First-principles data

* Nb₈Au (I4/mmm): HISS DOS near EF (about ±0.2 eV) 0.676 states/eV per atom
* Au₃Ag₇ (C2/m): MACE-MPA-0 (machine-learned potential) formation energy per atom -0.05 eV atom⁻¹
* La₈Bi₂As₃PTe₂ (C2/m): HSE12s calculated bandgap energy 0.00 eV
* ordered Hf₀.₅Ti₀.₅Ni (P2₁/m), (100)-oriented surface, 4.7 Å thick film: r²SCAN (remark: doubtful) DOS near EF (about ±0.2 eV) 0.866 states/eV per atom
* Zn₃Ga₃Al (R3̄), neutral interstitial He atom, 28-atom supercell, elemental reference states: r²SCAN E_form 1.89 eV
* B7N5P2 (R3m), Te substituting for P (site 1 of 2), 25% Te: r2SCAN+D4+SOC DOS near EF (about ±0.4 eV) 0.074 states/eV per atom
* Mg₃Y₂Si₃N₈ (Pm), neutral interstitial Y, 32-atom host supercell: r²SCAN maximum host-atom displacement 1.713 angstrom
* Au4ZnGe (Fddd): PBEsol mean atomic volume 17.4 Å³ per atom
* HfSnSe₄ (P2₁/m): HSE06+D3 calculated direct band gap 1.720 eV
* TaNbO₅ (C2), N on the O site (site 1 of 6), substitution level 1/30: r2SCAN+D3(BJ)-ATM net μ_spin per cell 1 μB, largest local spin magnetic moment μ_spin 0.694 μB
* Mg₃Ga₁₃ (Amm2), Zn on the Ga site (site 3 of 7), substitution level 1/26: MACE-MPA-0 (machine-learned potential) substitution energy E_sub 0.09 eV
* Fe₆Ga₂Al (C2/m), (100)-oriented surface, 5.9 Å thick film: HSE06 (remark: doubtful: it includes the strain energy of another functional's geometry) surface energy σ 1.68 J/m^2
* ordered Ba₀.₇₅Sr₀.₂₅ (Cmcm), neutral missing Ba atom (next to 8 Ba), 32-atom host supercell: r²SCAN DOS near EF (about ±0.4 eV) 1.511 states/eV per atom
* Hf₂Ti₂SnS₁₀ (C2/m), two-dimensional (2D) nanosheet, 2 monolayers: rVV10 CBM depth below vacuum 5.84 eV
* Mg2Ga (P-62m), (10-10) surface, 14.0 Å film: vdW-DF2 DOS near EF (about ±0.2 eV) 0.389 states/eV per atom
* ordered In₀.₄Ga₀.₂Al₀.₄As (C2), (100)-oriented surface, 9.2 Å thick film: optB88-vdW (remark: doubtful: it includes the strain energy of another functional's geometry) surface energy σ 0.88 J/m^2
* NiGeP3 (Cc): PBEsol mean atomic volume 15.7 Å³ per atom
* MgLaCuZn (F4̄3m), (110)-oriented surface, 7.3 Å thick film: HISS calculated bandgap energy 0.00 eV
* Sr₄YTe₅ (I4/m): PBEsol mean atomic volume 33.9 Å³ per atom
* ScHfN₂ (P4/mmm), vanadium on the Hf site, substitution level 1/8: r²SCAN lattice parameter along the a axis 3.179 angstrom, c-axis lattice parameter 4.479 angstrom, average bond length at the dopant site (6 nearest neighbors) 2.258 angstrom, relative change in mean atomic volume -0.911 %
* SnSi7Ge8 (Amm2), neutral Sn-on-Si antisite (site 2 of 4), 32-atom cell: RS-DDH calculated largest gap near EF 0.740 eV, calculated energy gap between occupied and unoccupied states 0.740 eV
* Sc₃Se, (001) slab, ca. 8 Å thick: mBEEF work function Φ 3.18 eV
* SrMg₅ (P6/mmm), Ca on the Sr site, substitution level 1/12: r²SCAN substitution energy E_sub 0.20 eV
* ordered In₀.₆₂₅Ga₀.₃₇₅As (Pm), neutral missing As atom (site 5 of 8), 32-atom supercell, elemental reference states: PET-OMat-S (machine-learned potential) E_form 2.22 eV
* chalcopyrite CdSiAs2 (I-42d), Fe substituting for Si, 10% Fe: N12 calculated energy gap between occupied and unoccupied states 0.000 eV
* Cu2HgGeS3Te (Cm), (010) surface, 7.9 Å film: HSE06 IP 6.14 eV
* L12 Fe3Pt (Pm-3m), Ru substituting for Pt, 1 in 8: BEEF-vdW (remark: doubtful) net μ_spin per cell 68.59 μB
* PtGe₂ (Fm3̄m), (110)-oriented surface, 10.6 Å thick film: r²SCAN surface energy σ 0.78 J/m^2
* Cd₆S₅Se (P1): r²SCAN lattice parameter along the a axis 4.196 angstrom, b-axis lattice constant 6.824 angstrom, c-axis lattice parameter 11.10 angstrom
* Y₃PtPd₂In₃ (P6̄2m), (101̄0)-oriented surface, 19.7 Å thick film: MACE-MPA-0 (machine-learned potential) surface energy σ 1.11 J/m^2
* ordered YHfZn₁.₇₅Cd₀.₂₅ (I4/mmm), middle impurity pair: HSE06 DOS near EF (about ±0.4 eV) 0.471 states/eV per atom
* Mg₂Cu₃Ge (R3̄m), As on the Ge site, substitution level 1/4: PET-MAD-S 1.6 (machine-learned potential) substitution energy E_sub 0.13 eV